Calculated properties

formula; case; functional; remark; transition level above valence band of amorphous InGaZnO4 (+1/0) [eV]; transition level below conduction band of amorphous InGaZnO4 (+1/0) [eV]; transition level above valence band of amorphous SiO2 (+1/0) [eV]; transition level below conduction band of amorphous SiO2 (+1/0) [eV]
V_O near the a-SiO2/a-InGaZnO4 interface; d = 2.2 Å from interface 2 into a-InGaZnO4, first shell 1 Ga / 2 Zn; HSE06; "one site in one model; a metastable level; the glass itself may hold the carrier; this method missed its lab check"; 2.10; 0.53; 3.26; 4.21